[r2SCAN, harmonic] orthorhombic CuSbS (space group Pmn21): min ω_opt(Γ) (r2SCAN, < 0 if imaginary) = 64 cm-1, max. phonon frequency at q = 0 (r2SCAN, without NAC) = 306 cm-1, lowest wavenumber of the cell-doubling phonons calculated with r2SCAN (negative if imaginary) = 12 cm-1, r²SCAN minimum phonon frequency (negative if imaginary, otherwise set to 0) = 0 cm-1, maximum phonon energy ħω_max (r²SCAN) = 307 cm-1, mode-averaged phonon frequency ω_avg from the r2SCAN meta-GGA = 148 cm-1